formula  space group  system  theory  remark  result
cobalt  P6_3/mmc  randomly distributed substitutional Si on Co sites, concentration of 6.2 per 100 lattice sites, magnetic moments initialized parallel  r2SCAN on PBEsol geometries  this functional tends to overestimate metals' moments  average local moment magnitude 1.60 μ_B; largest absolute magnetic moment on any atom 1.80 μ_B
m-hafnium dioxide  -  interstitial Ir (Ir_i), charge -1, atom: Ir with 4 O at 2.00 to 2.55 Å and 5 Hf at 2.59 to 2.80 Å, part of the defect  HSE06 ΔSCF on r2SCAN geometries  such values missed their lab check, which had only other elements; the frozen core may make Ir's shifts too large  Ir 4f core-level shift with respect to Ir_Hf in the -1 charge state -3.16 eV
amorphous Si2N2O with 1.7 NH2, 3.4 OH and 3.4 NH per nm²  -  MoCl5 adsorbed on a full inhibitor layer of (dimethylamino)trimethylsilane (bound by SiMe3(NMe2) + H* → SiC3H9* + C2H7N; 2.5 per nm²), less one molecule per cell,, 1.18 nm² cell  rev-vdW-DF2//r2SCAN+rVV10  not checked against measurements; one patch of a glass that a learned potential made; the slab has a lower form  molecular adsorption energy (negative if bound) -0.61 eV
aqueous Si-O scission with OH⁻ as the etching species (Si(OSiH3)2(OCH3)-OSiH3 cluster for SiO2)  -  plus 3 explicit H2O, etchant conc. 1 M, proceeding associatively  r2SCAN-D4/SMD//B3LYP-D4  this method missed its lab check  overall free-energy barrier ΔG‡ (25 °C, largest climb from the reactants or any earlier minimum) 50.9 kJ mol⁻¹; log10 k (Eyring, per bond, k in s⁻¹, 25 °C, 1 M etchant) 3.9
Al-terminated θ-CuAl2(001) under a thin melt-quenched Al2O3 layer  -  layer with 49 atoms nm⁻², mean of 2 structures, cell cross-section 144 Å²  r2SCAN  a learned potential made the layer  mean adsorbate–surface bond length d(Al–Al) 2.73 angstrom; mean Al-O nearest-neighbour distance for bonds between added atoms and the substrate 1.87 angstrom
pre-reaction complex of the gas-phase reaction SiCl3(CH2CH2CH3) + Si(OH)(OSiH3)3 → Si(OSiH3)3(OSiCl2(CH2CH2CH3)) + HCl  -  singlet; second reactant: a molecular model of a lone silanol; surface modeled: silica  PW6B95-D3(BJ)//ωB97X-D3(BJ)  not checked against measurements  H_rel (298 K, separated reactants as zero) -30.3 kJ mol⁻¹
conversion of adsorbed H2O and adsorbed bromine into adsorbed HBr and adsorbed OH on W(110)  -  -  r2SCAN+rVV10//rev-vdW-DF2  not checked against measurements  reaction energy at infinite separation of the adsorbed species 1.27 eV
argutite (germanium oxide)  -  substitutional Y impurity at the Ge site (Y_Ge), lowest formation energy configuration for each q  DD-r2SCAN  not checked against measurements  (-/0) level relative to the valence band maximum 0.96 eV; pressure dependence of the (0/-1) level above EV, d(ET − EV)/dP 0 meV/GPa; pressure dependence of the (0/-1) level depth below EC, d(EC − ET)/dP 52 meV/GPa
C2/m-CuAl(010)/F (7.4 nm⁻²)/C2/m-CuAl(010) stack  -  from bottom to top, no twist between close-packed directions  PBEsol + Landauer transport  the same calculation in r2SCAN missed its lab check on sharp joins of pure metals; an idealized interface; a lower structure may exist  AR 1.11 fΩ m²; ⟨R⟩, average electron reflection probability 41.6 %; area-normalised Landauer conductance, G/A 0.3736 ×10¹⁵ S/m²
a-InGaZnO (In:Ga:Zn = 2:1:3)  -  Zn atom (neighbours O at 1.87, 2.06 and 2.09 Å; H at 1.61 Å; nearest metal Zn at 2.70 Å; 1.61 Å from the defect) at interstitial H (charge -1; as H on metal; nearest metals Zn at 1.6 Å, Zn at 1.9 Å, Zn at 2.1 Å, Zn at 2.3 Å and Zn at 3.0 Å)  HSE06 ΔSCF on r2SCAN geometries  not checked against measurements; a learned potential made the glass; usually not the lowest form at this charge; without the cell's charged background, about 0.2 eV higher per unit of positive charge  EB(Zn 2p) − ⟨EB(Zn 2p, defect-free film)⟩ -0.12 eV
gallium antimonide  F-43m  Si_Ga at the (110) APB, charge state +1  HSE06 on r2SCAN geometries (VASP)  not checked against measurements  ΔE_seg (site adjacent to the fault plane, nearest position, negative = segregation favored) -0.213 eV
gas-phase reaction SiH3(SiMe3) → SiH2 + SiHMe3  -  -  r2SCAN-D4//ωB97M-V  the same calculation in ωB97M-V missed its lab check; the saddle lies below the separated products  ΔH^‡(298 K), single step 151.7 kJ mol⁻¹
melt-quenched amorphous InGaZnO4 (quench rate 270 K/ps)  -  O atom (bonded to 2 In and 1 Ga; 3.87 Å from the defect) at an O vacancy holding one H (charge -1; as H on metal; the missing O was bonded to 2 In, 1 Ga and 1 Zn; nearest metals In at 1.9 Å, Ga at 1.9 Å, Zn at 2.0 Å, In at 2.7 Å and Ga at 3.6 Å)  r2SCAN  such values missed their lab check; a learned potential made the glass; it may ionize in a larger cell; metals trap two of the electrons, and in HSE06 such forms are almost never as stable as charge +1  electric quadrupole coupling constant C_Q of the O-17 nucleus 4.01 MHz; EFG tensor asymmetry 0.57
an adatom of S on the S face on free-standing monolayer WSSe (Janus 2H)  -  -  HSE06  not checked against measurements  binding energy of the free neutral atom to the sheet (positive if bound) 1.53 eV
a-InGaZnO (In:Ga:Zn = 10:1:1)  -  O atom (of a hydroxyl; neighbours In at 2.23 Å (which has 6 O), In at 2.35 Å (6 O), In at 2.41 Å (6 O); H at 0.971 Å; 0.97 Å from the defect) at interstitial H (charge +1; as a hydroxyl; nearest metals In at 2.5 Å, In at 2.6 Å, In at 2.6 Å, In at 2.9 Å and In at 3.1 Å)  r2SCAN with a full core hole  such values missed their lab check; a learned potential made the glass  shift in the O K-edge absorption threshold with respect to the same atom without the defect 1.87 eV; shift of the intensity-weighted mean energy of the O K-edge absorption vs. the same atom with the defect absent 1.00 eV
TiN  Fm-3m  Al migration by the vacancy mechanism, on N's site, paired with a vacancy of N  HSE06 on r2SCAN geometries  not checked against measurements; a hybrid on so coarse a k-mesh is unreliable in a metal; activation energies built on it missed their lab check  3D migration barrier 2.08 eV
CO on dimer-reconstructed diamond(100) (2×1) with a single H on each dimer atom  -  adsorbed as the whole molecule, 0.99 per square nanometre  ωB97M-V//r2SCAN+rVV10  not checked against measurements  adsorption energy (negative if bound) -0.12 eV
dissociation of gaseous GaH3(AsH3) into GaH3 and AsH3  -  -  B2GP-PLYP-D3(BJ)//ωB97X-D3(BJ)  not checked against measurements  D_0 0.42 eV
the second transition state in the aqueous cleavage of the Si-O bond of Si(OSiH3)2F-OSiH3 (a cluster model of SiO2) by HF with HCl  -  3 further explicit waters, etchant at 1 mol/L, its parts already together, associative path; at this point: H transfer  B3LYP-D4/C-PCM  -  Si–O distance to the leaving group 1.821 angstrom; imaginary frequency magnitude 487 cm-1
C11b MoSi2 with S substituted on Si sites at the (112)[1-10] symmetric tilt grain boundary  -  substitutional at the most compressed Si site, one solute per 0.82 nm²  r2SCAN  not checked against measurements  E_seg vs. substitutional solute in bulk MoSi2 (E_seg < 0: segregation favored) -0.14 eV
gas-phase dissociative ionization e⁻ + MoO2Cl2(NHMe2) → MoO2Cl2⁺ + HNMe2 + 2 e⁻  -  -  B2GP-PLYP-D3(BJ)//ωB97X-D3(BJ)  not checked against measurements  thermochemical threshold at 0 K 12.97 eV
a-C:H with 36 at.% H (modeled as C96H54)  -  one NO molecule, energetically preferred site in one glass model, centered 2.84 Å from the nearest atom of the unperturbed network, closest approach N–H at 2.58 Å  r2SCAN+rVV10  not checked against measurements; the glass is a bond-switching model; the search can miss sites where the gas takes an electron or reacts  solution energy (relative to the free gas, negative if bound) -0.42 eV; ZPE term in the dissolution energy 0.01 eV
w-AlN(0001) capacitor with LaO-terminated LaNiO3(001) electrodes under short-circuit boundary conditions  -  8 cation layers thick, cubic perovskite LaNiO3 strained to match the film, single domain with abrupt interfaces  RPBE on r2SCAN+rVV10 geometries  the same calculation in HSE06 missed its lab check; an electrode reconstructed; a band edge is near the Fermi level in r2SCAN+rVV10, so carriers may spill into the film  electron SBH at the interface on the tail side of the polarization vector 4.08 eV; φBn at the interface where P points from the film into the electrode -0.05 eV; φBp at the interface where P points from the electrode into the film 0.10 eV; hole barrier Φh at the interface with positive bound polarization charge 4.23 eV
the reaction SiFCH3* → SiCH3* + F* on Si-terminated C54-TiSi2(111)  -  -  optB88-vdW//rev-vdW-DF2  not checked against measurements  reaction energy at infinite separation of the adsorbed species 0.34 eV
an isolated pair of neutral Rh and Ir atoms  -  lowest electronic state found, classical scattering by the repulsive part of the potential, by centre-of-mass energy  scalar-relativistic CCSD(T)  not checked against measurements  σMT(E = 100 eV) 4.91 Å²
H elimination from cyclo[CH2CHCHCHCHCH]* to give C6H6* and H* on the (110) facet of Mo  -  -  harmonic transition-state theory on r2SCAN+rVV10//rev-vdW-DF2  the same calculation in rev-vdW-DF2 missed its lab check on barriers  200 °C forward rate constant, log10(k/s⁻¹) 12.7; 300 °C forward rate constant, log10(k/s⁻¹) 12.8; 400 °C forward rate constant, log10(k/s⁻¹) 12.9; log10 of the reverse rate coefficient in s⁻¹ per surface site at 300 °C, for unit coverages of the reacting species 4.1
a regular As-As bond with added 2 H near the interface of Al2O3 on As-terminated In0.5Ga0.5As(001)  -  1.2 Å into the In0.5Ga0.5As from interface 1, the upper As-terminated (001) face of In0.5Ga0.5As against Al2O3  r2SCAN  one site in one model; not checked against measurements  binding energy of 2 H relative to free atoms (positive = bound), in charge state +1 before and after 4.55 eV; binding energy of 2 H relative to free atoms (positive = bound), in charge state 0 before and after 4.42 eV; binding energy (positive if bound) relative to 2 free H atoms (Fermi level at the CBM of In0.5Ga0.5As) 4.42 eV
amorphous In-Ga-Zn oxide (In:Ga:Zn = 1:2:1)  -  O vacancy (charge +1; the missing O was bonded to 1 In and 2 Ga; nearest metals Ga at 1.6 Å, Ga at 2.8 Å, In at 2.8 Å, In at 2.9 Å and Zn at 3.2 Å)  HSE06  not checked against measurements; a learned potential made the glass  energy above the average of the two neighbouring charge states (positive values indicate a form that is never stable) 0.54 eV
the fcc Rh(111) / C49 ZrSi2(001) junction  -  listed from the bottom up, matched at 17:4 surface cells, strained by up to 2.2%, each crystal's close-packed rows turned from the last one's by 11°  RPBE  the same calculation in r2SCAN missed its lab check; an idealized interface  interfacial work of adhesion, ZrSi2 overlayer on Rh 3.19 J/m²
Si3N4(0001) (β phase, NH2: 6.0 nm⁻², NH: 6.0 nm⁻²)  -  O atom (in CH2O; bonded to C, and to Si of the surface; accepting an H bond from N) of reacted HCHO (turned into CH4NO (with NH2 from the slab, on Si)), surface concentration Γ = 0.67 nm⁻²  r2SCAN on r2SCAN+rVV10 geometries  other products may be lower  Q_Bader of O (ground state) -1.40 e; QTAIM charge of O in the presence of the core hole, including the hole's charge -0.81 e; Bader electrons gained by the adsorbate upon core-hole creation (overestimates the charge transfer) 0.36
a (001) superlattice of rutile TiO2 and SiO2  -  2 and 2 cation planes in turn, stress-free, space group P21, the ideal rutile cell's axes a ≤ b, single domain at 0 K and fixed strain  PBEsol  the same calculation in r2SCAN+rVV10 missed its lab check; functionals disagree on whether it's polar; the cell is polar, so this may be a frozen ferroelectric's response; undoped rutile TiO2 comes out much too soft  out-of-plane εr between E = ±1 MV/cm 27.2; ΔP⊥ at an out-of-plane field of 1 MV/cm 2.32 μC/cm²; dielectric energy density under a field of 1 MV/cm applied normal to the layers 1.16 J/cm³
gaseous ReBr3⁺  -  quartet, cation of: rhenium tribromide  ωB97X-D3(BJ)  -  harmonic wavenumber of normal mode 1 of 6 in order of increasing frequency 47 cm-1; harmonic wavenumber of normal mode 2 of 6 in order of increasing frequency 75 cm-1; harmonic wavenumber of normal mode 3 of 6 in order of increasing frequency 76 cm-1; harmonic wavenumber of normal mode 4 of 6 in order of increasing frequency 292 cm-1; harmonic wavenumber of normal mode 5 of 6 in order of increasing frequency 356 cm-1; harmonic wavenumber of normal mode 6 of 6 in order of increasing frequency 356 cm-1